Calculated properties

r²SCAN run on amorphous Ga-Zn-O with Ga:Zn = 1:1, Zn atom (bonded to 4 O at 1.94 to 2.06 Å), quenched structure 6, no defects (remark: such values missed their lab check; a learned potential made the glass) finished: ⁶⁷Zn NMR quadrupolar coupling parameter C_Q = -14.0 MHz, η (EFG) = 0.61
PBEsol on r2SCAN geometries run on amorphous Ni₅₀Ta₅₀ with one Ni atom replaced by Pt, averaged over sites (remark: not checked against measurements; a learned potential made the glass; only 2 sites gave a value) finished: energy of substitution with Pt and Ni chemical potentials taken from the bulk elements = -0.53 eV
LAK on r2SCAN geometries run on amorphous indium gallium zinc oxide with an atomic ratio of In:Ga:Zn = 5:1:3, O atom (bonded to 4 In; 2.73 Å from the defect) at an O vacancy holding one H (charge -1; as H on metal; the missing O was bonded to 3 In and 1 Zn; nearest metals In at 1.6 Å, In at 2.0 Å, Zn at 2.1 Å, In at 2.7 Å and In at 3.4 Å) (remark: such values missed their lab check; a learned potential made the glass; it may ionize in a larger cell; metals trap two of the electrons, and in HSE06 such forms are almost never as stable as charge +1) finished: ¹⁷O NMR quadrupolar coupling parameter C_Q = 1.40 MHz
r²SCAN run on amorphous indium gallium zinc oxide with an atomic ratio of In:Ga:Zn = 3:1:2, Zn atom (bonded to 4 O; 3.42 Å from the defect) at an O vacancy (charge +2; the missing O was bonded to 2 In, 1 Ga and 1 Zn; nearest metals In at 1.9 Å, Ga at 2.0 Å, In at 2.6 Å, In at 2.9 Å and Zn at 3.2 Å) (remark: such values missed their lab check; a learned potential made the glass; includes a lasting rearrangement of the glass; the sign means little, as η is near 1) finished: ⁶⁷Zn NMR quadrupolar coupling parameter C_Q = 5.2 MHz, η (EFG) = 0.91
PBEsol on HSE06 geometries run on hexagonal lanthanum oxide (P3̄m1), F–Sr complex (FO–SrLa), charge +1, spin 1/2, on the O site with 6 La at a mean 2.73 Å, about C1 symmetry, nucleus: F with 5 La at 2.79 to 2.83 Å, 1 Sr at 2.82 Å and 6 O at 3.05 to 3.18 Å, part of the defect, 3.98 Å from the atom with the most spin (remark: a lower, rearranged state exists; in a test radical the isotropic part was over 25% off the all-electron value) finished: isotropic ¹⁹F hyperfine coupling constant = -0.46 MHz, ¹⁹F axial hyperfine parameter (A∥ − a_iso)/2 = 0.70 MHz
RPBE run on Zn_6 on clean ZrN(100), most stable cluster geometry obtained, surface reaction not included (remark: the same calculation in r2SCAN+rVV10 missed its lab check; a larger cell may hold a lower, longer shape; the flat form isn't level) finished: energy per atom to break the cluster up completely into isolated adatoms on the surface = 0.28 eV, per-atom energy with the bulk metal as zero = 0.33 eV, E_b = (E_slab + n E_atom − E_cluster/slab)/n = 0.41 eV, energy required to break up into separate 4- and 2-atom clusters on the surface = 0.66 eV, energy required to break up into separate 3- and 3-atom clusters on the surface = 0.68 eV
TASK run on Zn-for-Si substitution near the interface of a-SiO₂ capping a-InGaZnO₄ (model 2), site in the amorphous SiO₂ film, 5.7 Å off interface 2, CN = 4 (O) (remark: one site in one model; involves a charge at which the stack's own anions bond to each other; not converged with the cell's size; the same calculation in HSE06 missed its lab check) finished: 0/-1 trap level above the valence band edge of amorphous InGaZnO₄ = 0.42 eV
ωB97X-D3(BJ) run on the transition state of the gas-phase protolysis W(OH)Cl5 + H2O → W(OH)2Cl4 + HCl, singlet path finished: distance between the H and Cl atoms of the bond being made = 1.43 angstrom, H–Cl Mayer bond order (forming bond) = 0.66
HSE06-D3(BJ)//r2SCAN+rVV10 run on AlOF (amorphous), ligand transfer F* + AlH(CH3)2 → H* + AlF(CH3)2, which hands H to a top Al atom (originally bonded to 4 F and 2 O), 1.39 nm^2 surface supercell (remark: not checked against measurements; one site of one small amorphous model; the ligand ends on another atom; the starting site has a lower form) finished: energy of reaction between the separated reactants and the separated products = 0.05 eV, desorption energy of the gaseous reaction product = 1.74 eV
rev-vdW-DF2//r2SCAN+rVV10 run on α-cristobalite SiO₂(101) surface with 4.9 single silanols/nm², etch step (*O)3Si(NH2) + HF(g) + H2O(g) → (*O)2SiF(NH2) + *OH + H2O(g) (HF breaking the Si-O back bond, with H2O as the proton's relay), supercell cross-section 1.63 nm² (remark: not checked against measurements; a proton is already shared or passed in the adsorbed state; other bonds change too) finished: simultaneous adsorption energy of both reactant molecules (below zero when bound) = -1.53 eV
LAK on r2SCAN geometries run on amorphous Ga-Zn oxide (Ga:Zn = 1:2), Zn atom (bonded to 4 O; 3.29 Å from the defect) at an O vacancy holding one H (charge +1; as H on metal; the missing O was bonded to 3 Ga; nearest metals Ga at 1.8 Å, Ga at 1.9 Å, Ga at 2.5 Å, Zn at 3.4 Å and Zn at 3.6 Å) (remark: such values missed their lab check; a learned potential made the glass; includes a lasting rearrangement of the glass) finished: ⁶⁷Zn NMR quadrupolar coupling parameter C_Q = -16.7 MHz
PBEsol ΔSCF on r2SCAN+rVV10 geometries run on pristine tungsten (110) substrate, O atom (bonded to C, and to 2 W of the surface) of intact adsorbed butanal, areal coverage of 0.88 per square nanometer (remark: not checked against measurements) finished: core-level O 1s binding-energy shift (relative to O bonded to C in gaseous butanal, after adding the adsorbate-free surface's work function) = -1.70 eV
PBE0-D3(BJ)/SMD//B3LYP-D4 run on aqueous cleavage of the Ge-Ge bond of GeH(GeH₃)₂-GeH₃ (a cluster model of germanium) by acid hydrolysis with H₃O⁺, dissociative mechanism, 3 additional explicit waters, etchant concentration 1 mol/L (remark: this method missed its lab check) finished: G(reactant complex) − G(separated reactants) at 25 °C = 27.1 kJ mol⁻¹, Gibbs energy of the first transition state relative to the separated reactants (Ge-Ge breaks and H transfer, 25 °C) = 187.3 kJ/mol, Gibbs free energy of the intermediate (bond cleaved, nothing in its place) relative to the separated reactants at 25 °C = 143.2 kJ mol⁻¹, ΔG_PC relative to isolated reactants (T = 25 °C) = 61.3 kJ mol⁻¹
r2SCAN on r2SCAN+rVV10 geometries run on half-monolayer (2×1) phase of O in triply coordinated sites on Mo(110), intact adsorbed CF2, areal coverage of 0.89 per square nanometer finished: work function after adsorption = 5.42 eV
RPBE on rescaled r2SCAN geometries run on single B atom inserted into amorphous Ti₄₂Si₈N₅₀, in one cell, at the highest saddle of the easiest endless path, with nearby atoms N 1.50, N 1.52, Ti 2.13, Ti 2.13, Ti 2.27, Ti 2.34, Ti 2.47, Ti 2.65 Å away, without zero-point energy (remark: not checked against measurements; a most stable site has a host atom moved to another place, and a lower one may have been missed; for H in metallic glasses such barriers are mostly above the measured ones; a learned potential made the glass) finished: activation energy for diffusion Q_d = 2.79 eV
ωB97M-V/C-PCM//B3LYP-D4 run on acidic Sc–N hydrolysis (cluster: ScCl₂(H₂O)-NHSc(OH)₂(H₂O), model for: ScN, etchant: aq. H₃O⁺), explicit solvation by 3 extra waters, 1 molar etchant, hydrolytic mechanism (remark: this method missed its lab check; the metal has fewer neighbors than in many solids, so may react far more easily than its film; the metal may hold too few waters; ωB97M-V's barriers on metals are below measured ones; forms with a further bridge, which can be much lower, were left out) finished: Gibbs energy of activation at 25 °C taken as the largest increase from the reactants or any preceding minimum = 72.5 kJ mol⁻¹, common logarithm of the transition-state theory (TST) rate per bond per second in 1 molar etchant at 25 °C = 0.1
r²SCAN run on amorphous In-Ga-O with In:Ga = 1:2, O atom (bonded to 3 In and 1 Ga; 3.99 Å from the defect) at an O vacancy holding two H (charge 0; as two H on metals; the missing O was bonded to 3 Ga; nearest metals Ga at 1.9 Å, Ga at 2.3 Å, Ga at 2.4 Å, Ga at 2.9 Å and Ga at 3.0 Å) (remark: such values missed their lab check; a learned potential made the glass) finished: ¹⁷O NMR quadrupolar coupling parameter C_Q = 4.48 MHz, η (EFG) = 0.28
rev-vdW-DF2 run on reaction Al(CH3CH(CH2)CH3)3* → Al(CH3CH(CH2)CH3)2* + CH3CH(CH2)CH3* on Al-terminated RuAl(100) precovered with 1.2 chd per nm², 1.61 nm² cell, chd: 1,3-cyclohexadiene (remark: this method missed its lab check on clean surfaces' barriers; the path may rise further; any barrier to entering the layer is left out; only an estimate, as no saddle converged) finished: energy of the activated complex relative to the reactant in the gas phase = -0.95 eV
r²SCAN run on amorphous In-Zn-O with In:Zn = 1:2, O atom (neighbours In at 2.14 Å (which has 5 O), In at 2.14 Å (6 O), In at 2.16 Å (6 O); 2.52 Å from the defect) at interstitial H (charge -1; as H on metal; nearest metals Zn at 1.6 Å, In at 2.2 Å, Zn at 2.4 Å, In at 3.1 Å and Zn at 3.1 Å) (remark: such values missed their lab check; a learned potential made the glass; usually not the lowest form at this charge; the sign means little, as η is near 1) finished: ¹⁷O NMR quadrupolar coupling parameter C_Q = -6.01 MHz, η (EFG) = 0.99
RPBE//rev-vdW-DF2 run on the reaction SiH2I2* → SiHI2* + H* on Co/Si-terminated CoSi(100) precovered with 4.3 PF3 per nm², 1.17 nm² cell (remark: it binds differently on the clean surface; the clean surface's value is doubtful) finished: TS energy shift, covered minus clean surface, gas-referenced = 2.02 eV
r2SCAN+rVV10 run on 2H-molybdenum diselenide (P6₃/mmc), Mn at the Mo position (MnMo) (remark: this charge state isn't settled) finished: Mn site-projected magnetic moment inside the PAW augmentation sphere, defect charge 0 = 2.51 Bohr magnetons, Mn site-projected magnetic moment inside the PAW augmentation sphere, defect charge -1 = 2.55 Bohr magnetons, Mn site-projected magnetic moment inside the PAW augmentation sphere, defect charge -2 = 2.79 Bohr magnetons
rev-vdW-DF2 run on GaAs(110) fully covered with Ga–OH and As–H groups (one adsorbate per top-layer Ga or As), band of the Ga-O stretch of OH bonded to Ga (4 modes per cell) at the reacting site after the step O-H* + MoO2Cl2 → O-MoO2Cl* + HCl, supercell cross-section 1.4 nm² (remark: the product may have lower forms) finished: mean bond length ⟨r⟩ of the stretching bonds = 1.831 angstrom
rev-vdW-DF2 run on reaction SiHCl3* → SiCl3* + H* on Si-terminated IrSi(011) (axes b < a < c) precovered with 3.8 PF3 per nm², cell cross-section 1.57 nm^2 finished: TS Si···H distance (bond cleavage) = 1.61 angstrom, imaginary frequency of the transition state (magnitude, rigid slab) = 91 cm⁻¹, net adsorbate charge at the transition state from Bader analysis = 0.04 e, E_ZPE(TS) − E_ZPE(IS) = -0.04 eV
rev-vdW-DF2 run on Co_6 on clean AlN(101̄0), without surface reaction (remark: the same calculation in r2SCAN+rVV10 missed its lab check; a larger cell may hold a lower, longer shape; the flat form isn't level) finished: ΔE(upright or heaped − flat-lying) = -0.06 eV
r²SCAN run on gallium phosphide (F4̄3m), Ni_Ga at the P core of the 90° Shockley partial dislocation, Burgers vector 1/6⟨112⟩, line along ⟨110⟩, glide plane (111), core structure: glide set, with the double-period reconstruction, one defect per 15.4 Å of line finished: nearest-neighbor distance of Ni in bulk, q = -1 = 2.27 angstrom, Löwdin charge of Ni in the bulk, charge state -1 = 0.83 e, Hirshfeld magnetic moment of Ni in the bulk in charge state -1 = 1.23 Bohr magnetons
transition-state theory on r2SCAN+rVV10 run on single Ag atom adsorbed on the bare (1̄11) surface of monoclinic HfO₂ (remark: this method missed its lab check on barriers) finished: jump rate per path along the easiest diffusion direction at 25 °C = 3.6e+06 s⁻¹, jump rate per path along the easiest diffusion direction at 100 °C = 5.3e+07 s⁻¹, jump rate per path along the easiest diffusion direction at 250 °C = 1.1e+09 s⁻¹, jump rate per path along the easiest diffusion direction at 400 °C = 6.2e+09 s⁻¹
harmonic transition-state theory on RPBE//rev-vdW-DF2 run on Ir(cyclo-CCHCHCHCH)(CO)₂* → Ir(CO)₂* + cyclo-CCHCHCHCH* on Ir(100) finished: log10 of the site-normalized backward rate constant in s⁻¹ at unit coverages, 300 °C = 8.9
r2SCAN molecular dynamics run on boron nitride, knocked-on nitrogen atom, hexagonal BN structure, bonded to 3 B, 192-atom cell at 0 K, at r2SCAN+rVV10's lattice, kicked about 3° off [-1010], 3° from pointing at a bonded neighbour, on a line that passes 0.1 Å from the B atom 1.4 Å ahead, one trajectory after a recoil of 88.7 eV finished: time to peak potential energy = 41.1 fs, PKA displacement at the potential energy maximum = 1.51 angstrom, shortest B-B interatomic distance in the supercell during the trajectory = 1.33 angstrom, minimum B–N pair separation r_min attained in the simulation box = 0.75 angstrom, shortest N-N interatomic distance in the supercell during the trajectory = 1.15 angstrom
r²SCAN run on O vacancy near the o-HfO₂(100)/a-SiO₂ interface, o-HfO₂, d = 3.0 Å from interface 1, 4 Hf neighbours (remark: one site in one model; the same calculation in HSE06 missed its lab check) finished: trap level E_t(+2/+1) referenced to E_V of orthorhombic HfO₂ = 3.27 eV, trap level E_t(+1/0) referenced to E_V of orthorhombic HfO₂ = 3.41 eV, trap level E_t(0/-2) referenced to E_V of orthorhombic HfO₂ = 4.52 eV
DD-PBE0 on HSE06 geometries run on 4H-SiC (P63mc), Mg on Si's site next to P on Si's site, 4H polytype, charge 0, spin 1/2, on the quasi-cubic site of Si and the quasi-cubic site of Si, about C1 symmetry, nucleus: P with 4 C at 1.74 to 1.84 Å, part of the defect, 3.79 Å from the atom with the most spin (remark: the isotropic part lacks core polarization) finished: ³¹P Fermi contact hyperfine constant = -4.68 MHz, dipolar ³¹P hyperfine coupling T (A∥ = A_iso + 2T) = 0.48 MHz
CCSD(T)//ωB97X-D3(BJ) run on gas-phase dissociative electron attachment e⁻ + SnH3(NHtBu) → SnH2(NHtBu)⁻ + H (remark: not checked against measurements) finished: 0 K thermochemical threshold energy = 1.17 eV
ωB97M-V//r2SCAN+rVV10 run on clean InP(110), neutral N atom on P's site, 1.47 nm² cell (remark: r2SCAN+rVV10 missed its lab check) finished: ΔE_seg(L6→L1, the top layer), negative for favourable segregation = 0.05 eV, E(layer 2) − E(layer 6) = -0.20 eV, segregation energy from the sixth atomic layer to the third atomic layer, negative if favourable = 0.10 eV, E_seg, 6th → 4th layer (negative if favorable) = -0.02 eV